Crystal, Symmetry, Case, Theory, Surface energy γ [J m-2]
Sr₃ScCrO₆, R3̄c, "(112̄0) slab, terminated by 2 Sr over 2 O", r2SCAN+U, 1.10
cubic SrTiO₃, Pm3̄m, "(210) slab, terminated by half a layer of SrO over TiO₂", r2SCAN, 1.32
BiScO₄, P2/c, "(010) slab, terminated by 2 O over Sc", r2SCAN, 1.26
SrLaPS, R3m, "(112̄0) slab, terminated by SrLaPS over SrLaPS", r2SCAN+rVV10, 1.19